Calculated properties

ωB97X-D3(BJ) predicts that the transition state of the gas-phase abstraction Ir(Me-amd)(CO)2 + O → Ir(CH3NC(CH2)NCH3)(CO)2 + OH (triplet path; Me-amd: N,N'-dimethylacetamidinate) has a C-H distance (breaking bond) of 1.37 Å, a C-H Mayer bond order (breaking bond) of 0.49, a O-H distance (forming bond) of 1.20 Å and a O-H Mayer bond order (forming bond) of 0.49.